First-principles data

crystal  space group  case  functional  remark  result
Sc2PSbO8  Cmmm  -  AM05  -  theoretical min. direct gap 1.099 eV
C₄H₁₅B₁₁Br₆Si  P1̄  -  r²SCAN+D3(BJ)  doubtful: the cell isn't fully relaxed  m_e* 1.03 m_e
PdNiRb₂Cs₂Se₄  Pmm2  -  CAM-B3LYP  -  theoretical min. direct gap 5.234 eV
hafnium zirconium vanadium oxide HfZrV₂O₈  P422  -  DFT (PBEsol)  -  mean density of states in a window of roughly ±0.4 eV centred on E_F 0.304 states/eV per atom; spin polarization P close to the Fermi level 97.69 %; maximum local spin moment 0.936 μ_B
osmium germanide OsGe  P2₁3  -  r2SCAN meta-GGA  -  density 14.78 g/cm3; mean nearest-neighbour distance 2.438 Å; lattice parameter a 4.907 Å; Os-site bond length averaged over the 13 nearest neighbours 2.811 Å
lutetium niobium selenide LuNbSe₄  C2/c  +1% (001) biaxial strain, out-of-plane dimension fixed  DFT (PBEsol)  -  mean density of states in a window of roughly ±0.4 eV centred on E_F 0.178 states/eV per atom; strain energy per atom 1.836 meV atom⁻¹; average in-plane stress (tensile positive) 1.343 GPa
Mg₃Pb₃Se₂Te₄  Cm  -  DFT (PBEsol)  -  hole conductivity effective mass (directional harmonic mean) 0.427 m_e
calcium manganese zinc fluoride CaMnZnF₆  P312  -  r2SCAN meta-GGA  -  net spin moment 0.56 μB per atom
scandium titanium carbide Sc₂TiC₂  C2/m  -  PET-OMat-S (machine-learned potential)  -  polycrystalline shear modulus in the Voigt-Reuss-Hill approximation 78.41 GPa; Young's modulus (Voigt–Reuss–Hill average) 192.7 GPa; Voigt-Reuss-Hill Poisson ratio ν_VRH 0.229; polycrystalline longitudinal elastic wave velocity v_l 7.785 km/s; S-wave velocity of the polycrystalline material 4.617 km/s; θ_D from elastic constants 622.7 K
ZrPd2NiGe2  P-4m2  -  DFT (PBEsol)  -  cell volume per atom 16.0 Å^3/atom
intermetallic V₆RhGa  Pm3̄  -  r2SCAN meta-GGA  -  cell volume per atom 13.4 Å^3/atom
intermetallic Zr₂RhCu₃Al₂  P3m1  -  HSE06 hybrid DFT  -  theoretical band gap 0.00 eV
Cd3PbSe2Te2  Fmm2  -  PET-OMat-S (machine-learned potential)  -  cell volume per atom 35.5 Å^3/atom
magnesium mercury sulfide MgHgS₂  P3m1  -  DFT-LDA  -  compression modulus 64 GPa
lanthanum nickel antimonide La₂NiSb  Pnma  -2% uniaxial deformation along [001]  r2SCAN meta-GGA  -  mean density of states in a window of roughly ±0.4 eV centred on E_F 0.718 states/eV per atom; strain energy per atom 1.607 meV atom⁻¹; stress along the uniaxial loading direction (positive for tension) -1.010 GPa
CuAg2Sn4  C2/m  -  r2SCAN meta-GGA  -  mean density of states in a window of roughly ±0.2 eV centred on E_F 0.345 states/eV per atom; polycrystalline shear modulus in the Voigt-Reuss-Hill approximation 20.66 GPa; Young's modulus (Voigt–Reuss–Hill average) 56.32 GPa; Voigt-Reuss-Hill Poisson ratio ν_VRH 0.363; polycrystalline longitudinal elastic wave velocity v_l 3.444 km/s; S-wave velocity of the polycrystalline material 1.598 km/s
V4N  Pm-3m  -1% biaxial strain in the (110) plane  DFT-LDA  -  mean density of states in a window of roughly ±0.2 eV centred on E_F 1.175 states/eV per atom; strain energy per atom 0.302 meV atom⁻¹; average in-plane stress (tensile positive) -0.792 GPa
VTi2Si3C6  P3m1  at 6 GPa  rSCAN  -  theoretical band gap 0.00 eV
Mg2Sn2HgTe5  Cm  -  DFT (PBEsol)  -  density 6.617 g/cm3; mean nearest-neighbour distance 2.982 Å; lattice parameter a 13.62 Å; lattice parameter b 6.065 Å; c lattice constant 9.622 Å; ∠(a, c) of the conventional cell 134.8 °
PbSrGe₂O₆  Fm3̄m  -0.75% uniaxial deformation along [111]  r2SCAN meta-GGA  -  strain energy per atom 0.844 meV atom⁻¹; stress along the uniaxial loading direction (positive for tension) -2.884 GPa
tin copper sulfide Sn₂Cu₅S₇  C2  +2.4% biaxial strain parallel to (100)  v2-sregTM  -  mean density of states in a window of roughly ±0.4 eV centred on E_F 0.410 states/eV per atom
tungsten hafnium oxide WHfO₄  P2₁3  -  PET-OMat-S (machine-learned potential)  -  polycrystalline shear modulus in the Voigt-Reuss-Hill approximation 25.36 GPa; Young's modulus (Voigt–Reuss–Hill average) 27.55 GPa; elastic tensor component C11 30.80 GPa; elastic tensor component C12 -8.20 GPa; elastic tensor component C44 30.24 GPa; Voigt-Reuss-Hill Poisson ratio ν_VRH -0.457
intermetallic HfMgTi₂Bi₂  I4mm  -  vdW-DF-C09  -  theoretical band gap 0.00 eV
BaHfSb2O8  C2/m  +0.75% biaxial strain in the (001) plane  DFT (PBEsol)  -  cell volume per atom 17.0 Å^3/atom
NbSc₂SbO₈  Cmmm  lattice parameters set to Sc₂BiSbO₈ values  r²SCAN+rVV10  -  m_e* 0.83 m_e
gadolinium gold silicide GdAu₆Si₂  P4/mmm  -  r2SCAN meta-GGA  -  net spin moment 0.79 μB per atom
vanadium oxide V₂O  P3̄m1  -  SevenNet-l3i5 (machine-learned potential)  doubtful: it relaxed to a cell whose proportions differ from the given one's by over 8%  cell volume per atom 12.8 Å^3/atom
SnSeHBr  R3m  -  vdW-DF2  -  lowest optical phonon frequency at Γ (imaginary shown as negative) -407.3 cm^-1
VNi  Amm2  -  HSE06 hybrid DFT  doubtful: it includes the strain energy of another functional's geometry  E_form 0.00 eV/atom
Mg₂GeSiO₆  Cc  -  MACE-MPA-0 (machine-learned potential)  -  compression modulus 101 GPa
hafnium platinum germanide HfPtGe  Pnma  -  r2SCAN meta-GGA  -  E_form -0.98 eV/atom
CuCd2ScTe4  Aem2  -  DFT (PBEsol)  -  m_e* 0.28 m_e